Simulation summary

## shorted FeCAP made of (001)-oriented Pca21 Hf0.5Zr0.5O2 and Mo(110) electrodes, monodomain layer 8 cation planes thick, ordered cation sublattice, abrupt junctions, bcc Mo strained to be commensurate with the layer, P measured from cubic fluorite, H-rich upper interface (1/2 extra per outermost cation), polarized away from it
LDA on r2SCAN+rVV10 geometries results
remark: not checked against measurements; includes any change in the interface's reconstruction
energy change from the stoichiometric interface (relative to H2 at 0 K, uncorrected): -0.65 eV per H added